Computed values

r²SCAN gives monoclinic Bi2Ba2Si4O13 (space group C2/c, No. 15) an average phonon frequency of the Ba atoms of 97 cm⁻¹, an average phonon frequency of the Bi atoms of 107 cm⁻¹, an average phonon frequency of the Si atoms of 583 cm⁻¹ and an average phonon frequency of the O atoms of 465 cm⁻¹.
r²SCAN gives monoclinic Na2Er2O7B2 (space group P21/c, No. 14) an average phonon frequency of the Na atoms of 193 cm⁻¹, an average phonon frequency of the Er atoms of 141 cm⁻¹, an average phonon frequency of the B atoms of 905 cm⁻¹ and an average phonon frequency of the O atoms of 472 cm⁻¹.
r²SCAN predicts that monoclinic HfCu2TeSeS (space group C2/m, No. 12) has an average phonon frequency of the Cu atoms of 131 cm⁻¹, an average phonon frequency of the Hf atoms of 118 cm⁻¹, an average phonon frequency of the Te atoms of 124 cm⁻¹, an average phonon frequency of the Se atoms of 161 cm⁻¹ and an average phonon frequency of the S atoms of 261 cm⁻¹.
r²SCAN predicts that monoclinic Lu2GeO5 (space group P21/c, No. 14) has an average phonon frequency of the Lu atoms of 137 cm⁻¹, an average phonon frequency of the Ge atoms of 304 cm⁻¹ and an average phonon frequency of the O atoms of 452 cm⁻¹.
r²SCAN gives RbHf2(PO4)3 (space group R-3c) an average phonon frequency of the Rb atoms of 73 cm⁻¹, an average phonon frequency of the Hf atoms of 165 cm⁻¹, an average phonon frequency of the P atoms of 662 cm⁻¹ and an average phonon frequency of the O atoms of 505 cm⁻¹.
r²SCAN gives Li2UMo2O10 (space group P-1) an average phonon frequency of the Li atoms of 321 cm⁻¹, an average phonon frequency of the U atoms of 143 cm⁻¹, an average phonon frequency of the Mo atoms of 293 cm⁻¹ and an average phonon frequency of the O atoms of 418 cm⁻¹.
r²SCAN predicts that monoclinic Sr2O2F2 (space group C2/m, No. 12) has an average phonon frequency of the Sr atoms of 150 cm⁻¹, an average phonon frequency of the O atoms of 367 cm⁻¹ and an average phonon frequency of the F atoms of 237 cm⁻¹.
r²SCAN predicts that trigonal SnCaTeO6 (space group P312, No. 149) has an average phonon frequency of the Ca atoms of 200 cm⁻¹, an average phonon frequency of the Sn atoms of 212 cm⁻¹, an average phonon frequency of the Te atoms of 258 cm⁻¹ and an average phonon frequency of the O atoms of 467 cm⁻¹.
r²SCAN gives trigonal RuRhSrO6 (space group P312, No. 149) an average phonon frequency of the Sr atoms of 115 cm⁻¹, an average phonon frequency of the Rh atoms of 254 cm⁻¹, an average phonon frequency of the Ru atoms of 252 cm⁻¹ and an average phonon frequency of the O atoms of 427 cm⁻¹.
r²SCAN predicts that löllingite (FeAs2) has an average phonon frequency of the Fe atoms of 273 cm⁻¹ and an average phonon frequency of the As atoms of 207 cm⁻¹.
r²SCAN gives monoclinic MoGdO4Cl (space group C2/m, No. 12) an average phonon frequency of the Gd atoms of 124 cm⁻¹, an average phonon frequency of the Mo atoms of 303 cm⁻¹, an average phonon frequency of the O atoms of 425 cm⁻¹ and an average phonon frequency of the Cl atoms of 160 cm⁻¹.
r²SCAN predicts that Ba2(O2)F2 (space group C2/m) has an average phonon frequency of the Ba atoms of 108 cm⁻¹, an average phonon frequency of the O atoms of 324 cm⁻¹ and an average phonon frequency of the F atoms of 208 cm⁻¹.
r2SCAN+rVV10 predicts that orthorhombic ZrMgBa2S5 (space group Cmc21, No. 36) has an average phonon frequency of the Ba atoms of 91 cm⁻¹, an average phonon frequency of the Mg atoms of 260 cm⁻¹, an average phonon frequency of the Zr atoms of 145 cm⁻¹ and an average phonon frequency of the S atoms of 222 cm⁻¹.
r2SCAN+U gives tetragonal MnSr2SbO6 (space group I4/m, No. 87) an average phonon frequency of the Sr atoms of 134 cm⁻¹, an average phonon frequency of the Mn atoms of 280 cm⁻¹, an average phonon frequency of the Sb atoms of 248 cm⁻¹ and an average phonon frequency of the O atoms of 401 cm⁻¹.
r²SCAN gives triclinic CrY6Si2S14 (space group P1, No. 1) an average phonon frequency of the Y atoms of 136 cm⁻¹, an average phonon frequency of the Cr atoms of 177 cm⁻¹, an average phonon frequency of the Si atoms of 398 cm⁻¹ and an average phonon frequency of the S atoms of 248 cm⁻¹.
r²SCAN predicts that tetragonal Al2CS (space group P-4m2, No. 115) has an average phonon frequency of the Al atoms of 346 cm⁻¹, an average phonon frequency of the C atoms of 613 cm⁻¹ and an average phonon frequency of the S atoms of 295 cm⁻¹.
r²SCAN gives BaMo2O5(SeO3)2 (space group Cmc21) an average phonon frequency of the Ba atoms of 86 cm⁻¹, an average phonon frequency of the Mo atoms of 267 cm⁻¹, an average phonon frequency of the Se atoms of 251 cm⁻¹ and an average phonon frequency of the O atoms of 435 cm⁻¹.
r²SCAN predicts that monoclinic PN2H (space group P2/c, No. 13) has an average phonon frequency of the P atoms of 593 cm⁻¹, an average phonon frequency of the N atoms of 668 cm⁻¹ and an average phonon frequency of the H atoms of 1650 cm⁻¹.
r²SCAN gives rhombohedral Ag6PF12 (space group R-3, No. 148) a first moment of the normalized phonon density of states of 241 cm⁻¹, a ΘD from the first moment of the phonon DOS of 462 K, a maximum phonon gap width Δω_max of 174 cm⁻¹, a vibrational energy at 0 K of 44.8 meV/atom and a heat capacity per unit mass at constant volume and 298 K of 0.447 J g⁻¹ K⁻¹.
r²SCAN gives Ag3AsO4 (space group C2/c) an average phonon frequency of the Ag atoms of 94 cm⁻¹, an average phonon frequency of the As atoms of 307 cm⁻¹ and an average phonon frequency of the O atoms of 423 cm⁻¹.
r²SCAN predicts that Ba3TeO6 (space group R-3) has an average phonon frequency of the Ba atoms of 106 cm⁻¹, an average phonon frequency of the Te atoms of 246 cm⁻¹ and an average phonon frequency of the O atoms of 380 cm⁻¹.
r2SCAN+rVV10 predicts that tetragonal CrCoS2 (space group P-4m2, No. 115) has an average phonon frequency of the Co atoms of 188 cm⁻¹, an average phonon frequency of the Cr atoms of 240 cm⁻¹ and an average phonon frequency of the S atoms of 263 cm⁻¹.
r²SCAN gives monoclinic RhAgF6 (space group P21/c, No. 14) an average phonon frequency of the Ag atoms of 126 cm⁻¹, an average phonon frequency of the Rh atoms of 273 cm⁻¹ and an average phonon frequency of the F atoms of 304 cm⁻¹.
r²SCAN gives MgSn(AsO4)2 (space group C2/m) an average phonon frequency of the Mg atoms of 291 cm⁻¹, an average phonon frequency of the Sn atoms of 204 cm⁻¹, an average phonon frequency of the As atoms of 334 cm⁻¹ and an average phonon frequency of the O atoms of 483 cm⁻¹.